Computed values

compound & system & theory & vacuum work function [eV] \\
\hline
Al1 Ba1 Cu2 & thin (11$\bar{2}$0)-oriented layer, ~13 Å thick, indexed on the ordered crystal's axes, outermost Ba replaced by La & WC & 3.5 \\
Pt2 W1 & thin (010)-oriented layer, ~8 Å thick, outermost Pt replaced by Au & MS0 & 5.2 \\